Calculated properties

Q: What does r2SCAN meta-GGA give for the trigonal AgMnSe<sub>2</sub>(11-20) surface (space group P-3m1, No. 164) (3.8 Å film)?
A: The work function is 5.6 eV.

Task: estimate the r2SCAN+SOC result for the orthorhombic HfZr<sub>2</sub>N(100) surface (space group Cmc2<sub>1</sub>, No. 36) (8.0 Å film).
Answer: work function 3.1 eV

Task: estimate the HSE06 hybrid DFT result for the triclinic PdGaF<sub>6</sub>(010) surface (space group P-1, No. 2) (11.2 Å film).
Answer: work function 9.9 eV

Task: estimate the DFT-LDA result for the (010) surface of orthorhombic zinc diphosphide (ZnP<sub>2</sub>) (space group Pna2<sub>1</sub>, No. 33) (7.6 Å film).
Answer: work function 5.2 eV